Calculated properties

Formula	Symmetry	System	Functional	Remark	Result
zinc-blende CdTe	F-43m	Ag on Cd's site, with the pure elements as reservoirs	rev-vdW-DF2 with HSE06 band edges	not checked against measurements	energy of defect formation with the Fermi level at the gap centre 1.05 eV; most stable charge state with the Fermi level at midgap -1 e
N vacancy close to the GaN(1-100)/Si3N4 interface	-	2.5 Å deep in the a-Si3N4 layer measured from interface 2, bonded to 3 Si	TASK	one site in one model; not converged with the cell's size; the same calculation in HSE06 missed its lab check	Hubbard U of the defect level, U_eff, with q = +2 as the middle charge state -1.05 eV
monoclinic P21/c Hf0.5Zr0.5O2 with uncompensated V_O on 3.12% of the O sites	-	-2% biaxial strain relative to the polar phase's (001) plane, lowest-energy orientation for this phase, one Hf16Zr16O62 SQS cell	r2SCAN+rVV10	-	volume per cation 33.50 Å^3; half the trace of the in-plane stress tensor (tensile positive) -9.5 GPa
ionization equilibrium [TaO(C3H2O4)(OH)2(H2O)]⁻ ⇌ H⁺ + [TaO(C3H2O4)(OH)3]²⁻ in water	-	ligand, in any protonation state: malonate	PBE0-D3(BJ)/SMD//B3LYP-D4 with 12 explicit outer waters	the same calculation in ωB97M-V/SMD missed its lab check; the method's mean absolute error on like measurements is 2.2 log units	pKa value at 25 °C 5.2
atomic Ni on NiSi2(111), Si termination, precovered by 15.6 Si per nm²	-	periodic surface cell of 1.15 square nanometres	rev-vdW-DF2	this method missed its lab check on clean surfaces	formation energy referenced to solid Ni -0.12 eV; ΔE_ads relative to the clean surface (positive = weaker adsorption) 0.16 eV
bare Ge(100) in the p(2×2) buckled-dimer reconstruction	-	Ta atom (bonded to 5 Cl, and to Ge of the surface) of intact adsorbed TaCl5, coverage = 0.78/nm2	r2SCAN on r2SCAN+rVV10 geometries	less sure, as electrons probably drifted into a level that the hole pulls down	q_Bader(Ta) with the core hole (hole charge included) 1.85 e; ΔN_Bader of the adsorbate (core-hole state minus ground state, overestimates charge transfer) 0.76
rutile TiO2 with 1 In for Ti and 1 interstitial Li in 16 formula units	-	lowest arrangement found, stress-free, space group P1	DD-PBE0 on r2SCAN+rVV10 geometries	not checked against measurements; the rutile cell can't hold a distortion that may lower it	calculated band gap 3.2 eV
zinc-blende SiGe	-	tin dopant on a germanium site paired with a silicon vacancy, alloy with ordered site occupancies, energetically preferred defect structure taken separately for each charge	HSE06	not checked against measurements	ΔE^f (q = -2, E_F = E_v, hydrostatic, ΔV/V_0 = -1.5%) -108 meV; ΔE^f (q = -2, E_F = E_v, hydrostatic, ΔV/V_0 = +1.5%) 94 meV; formation energy relative to the unstrained crystal at -2% biaxial strain in the (001) plane, most stable orientation, defect charge -2, Fermi energy at the valence band edge -441 meV; formation energy relative to the unstrained crystal at +2% biaxial strain in the (001) plane, most stable orientation, defect charge -2, Fermi energy at the valence band edge -236 meV; strain-induced shift in formation energy for the lowest-energy defect orientation, uniaxial stress along [110], -1% strain, q = -2, E_F = E_VBM -276 meV; strain-induced shift in formation energy for the lowest-energy defect orientation, uniaxial stress along [110], +1% strain, q = -2, E_F = E_VBM -124 meV
C on O's site near the interface of amorphous SiO2 on amorphous InGaZnO4 (model 2)	-	6.6 Å into the amorphous InGaZnO4 from interface 1	HISS	one site in one model; the glass itself may hold the carrier; includes a wider rearrangement of the stack; an unsure charge correction; the same calculation in HSE06 missed its lab check	+6/+4 trap level above the valence band edge of amorphous InGaZnO4 3.23 eV
zinc-blende InP	F-43m	Be migration by the vacancy mechanism, path: the lowest for long-range travel, on In's site, paired with a vacancy of In, charge -4	r²SCAN	the pair may not be bound	migration energy ΔE_m 2.08 eV
the reaction CHNH* → CNH* + H* on Al/Cu-terminated η2-CuAl(001) (axes b < c < a)	-	-	RPBE//rev-vdW-DF2	not checked against measurements	reaction energy with each species adsorbed separately 1.35 eV
Ga/Gd co-substituted wurtzite AlN with cation-site fractions of 12.5% Ga and 12.5% Gd	-	zero pressure, one Al36Ga6Gd6N48 SQS	HSE06 on r2SCAN+rVV10 geometries	this method missed its lab check; 4f levels left out	calculated band gap (counting any defect levels) 4.3 eV
cadmium-doped germanium (Fd-3m) with a substitutional dopant concentration of 6.8×10²⁰ cm⁻³ (1.56 at.%)	-	neutral dopants on a regular lattice, r2SCAN cell of the dopant-free crystal, SOC off, L valley used for the CBM	HSE06 on r2SCAN geometries	not checked against measurements	doping-induced valence band edge shift (aligned at the host cores) 0.326 eV; spectral weight retained by the valence band edge 79 %; projection of the VBM state onto Cd 6.2 %; ΔE_C on doping (host-core aligned) 0.069 eV; band-unfolding weight of the CBM state 93 %; CBM weight on Cd 0.4 %
Si2H6 adsorbed on Br-precovered Mo(321) with 6.3 Br atoms per nm²	-	periodic surface cell of 1.11 square nanometres	rev-vdW-DF2	this method missed its lab check on clean surfaces; an adsorbed state may be short-lived; it may split as it lands	energy of adsorption (negative = exothermic) -1.18 eV; ΔE_ads relative to the clean surface (positive = weaker adsorption) 1.58 eV
o-Hf0.5Zr0.5O2(100)/a-SiO2 heterostructure	-	Si atom (bonded to 3 O at 1.60 to 1.75 Å and 1 Hf at 2.96 Å; 1.3 Å from the defect's centre; 0.2 Å into the amorphous SiO2 from the interface) at an O vacancy (charge 0; 0.4 Å into the orthorhombic Hf0.5Zr0.5O2 from the interface) in a stack	PBEsol ΔSCF on HSE06 geometries	atoms' shifts narrowly missed their lab check; one small model of the interface; the alloy is an ordered stand-in; the frozen core made Si's shifts 12% too large in test molecules	Si 2p core-level shift relative to the same atom in the defect-free structure -1.08 eV; contribution of initial-state effects to the silicon 2p XPS shift compared with the same atom without the defect -0.56 eV; final-state contribution to the Si 2p core-level shift relative to the same atom without the defect -0.52 eV
La-substituted m-phase HfO2 (P21/c) with a La cation fraction of 12.5% and a compensating O-vacancy fraction of 3.12%	-	+2% biaxial strain relative to the polar phase's (001) plane, lowest-energy orientation for this phase, one Hf28La4O62 SQS cell	r²SCAN	not checked against measurements; the polar phase is strongly distorted	energy relative to the polar orthorhombic Pca2_1 film -43.5 meV per formula unit